Calculated properties

At the LAK on r2SCAN geometries level, R3m InGaZnO4 with 25% of the Ga atoms replaced by Pb (3.1×10²¹ cm⁻³) (crystal with Ga and Zn in separate layers, periodic array of neutral dopants, at the undoped r2SCAN lattice, no spin-orbit coupling) (remark: not checked against measurements; its carriers are neither clearly free nor bound) shows a mean energy of the minority-spin Pb s level in the conduction band (above the valence band edge) of 2.53 eV, a bottom of the minority-spin Pb s level in the conduction band (above the valence band edge) of 1.82 eV, a top of the minority-spin Pb s level in the conduction band (above the valence band edge) of 2.81 eV, a filling of the minority-spin Pb s level in the conduction band of 5 % and a share on Pb of the minority-spin Pb s level in the conduction band of 34 %.